DD-r2SCAN run on monoclinic Ga2O3, Ga-site Li, Ga site with 6 O ligands, mean bond length 2.00 Å, net spin moment 1 μB when the charge is -1 and 0 μB when it is -2, metastable geometry at charge -1 (remark: such values missed their lab check) finished: vertical emission energy if radiative (electron capture at charge -1) = 2.05 eV, vertical photoionization energy (electron release from charge -2) = 4.54 eV
HISS run on monoclinic HfO2 (space group P21/c), Sn on Hf's site, net spin 1 μB at charge -1 and 0 μB at charge -2 (remark: one charge is never the lowest (negative U); such values missed their lab check) finished: vertical emission energy if radiative (electron capture at charge -1) = 0.30 eV, vertical photoionization energy (electron release from charge -2) = 2.83 eV
DD-r2SCAN run on 4H-SiC, Si-site Au, Si(h) site, total magnetization 2 μ_B (q = +1) and 3 μ_B (q = 0) (remark: such values missed their lab check) finished: vertical emission energy if radiative (electron capture at charge +1) = 2.68 eV, vertical photoionization energy (electron release from charge 0) = 3.14 eV, vertical emission energy if radiative (hole capture at charge 0) = 0.36 eV, vertical photoionization energy (hole release from charge +1) = 0.83 eV
HSE run on Si, H interstitial defect complexed with an Ag substitutional, M_tot = 2 μ_B at q = 0, M_tot = 1 μ_B at q = -1 (remark: the spin is unsure; such energies were too low in their lab check) finished: vertical emission energy if radiative (electron capture at charge 0) = 0.25 eV, vertical photoionization energy (electron release from charge -1) = 0.54 eV, vertical emission energy if radiative (hole capture at charge -1) = 0.60 eV, vertical photoionization energy (hole release from charge 0) = 0.89 eV
r²SCAN run on GaN, Ga-site W, M_tot = 0 μ_B at q = +3, M_tot = 1 μ_B at q = +2 (remark: such energies were too low in their lab check) finished: vertical emission energy if radiative (electron capture at charge +3) = 0.76 eV, vertical photoionization energy (electron release from charge +2) = 1.94 eV, vertical emission energy if radiative (hole capture at charge +2) = 0.43 eV, vertical photoionization energy (hole release from charge +3) = 1.60 eV
HISS run on α-quartz SiO2 (space group P3221), B on Si's site, net spin 2 μB at charge +1 and 1 μB at charge 0, in a metastable form at charge 0 (remark: the same atoms are lower as another defect; such values missed their lab check) finished: vertical emission energy if radiative (electron capture at charge +1) = 6.27 eV, vertical photoionization energy (hole release from charge +1) = 2.70 eV
DD-r2SCAN run on zinc-blende SiGe (space group F-43m), Tc on Si's site, an ordered alloy, net spin 1 μB at charge 0 and 0 μB at charge -1 (remark: such values missed their lab check) finished: vertical emission energy if radiative (electron capture at charge 0) = 0.62 eV, vertical photoionization energy (electron release from charge -1) = 0.74 eV, vertical emission energy if radiative (hole capture at charge -1) = 0.36 eV, vertical photoionization energy (hole release from charge 0) = 0.47 eV
r²SCAN run on β-Si3N4, Si-site Ag, M_tot = 3 μ_B at q = 0, M_tot = 2 μ_B at q = -1 (remark: such energies were too low in their lab check) finished: vertical emission energy if radiative (electron capture at charge 0) = 3.85 eV, vertical photoionization energy (hole release from charge 0) = 1.14 eV